Calculated properties

r2SCAN, against HSE06's band edges predicts that a fluorine interstitial (F_{i}) in cadmium(II) telluride has a defect's donor level, below the conduction-band bottom of 1.29 eV, a defect's acceptor level, above the valence-band top of 0.22 eV and a defect's deepest level, from the nearer band edge of 0.22 eV.
r2SCAN+rVV10 gives InTeSe [P21/c, No. 14] a density of 5.80 g/cm³, an energy above competing phases of 105 meV/atom and a cohesive energy of 3.01 eV/atom.
r2SCAN meta-GGA gives Ba2CoZr3F20 [P1, No. 1] a formation energy of -3.66 eV per atom.
r2SCAN meta-GGA gives Hf2NiAl8 [P4/mmm] a shear modulus of 72 GPa and a Young's modulus of 180 GPa.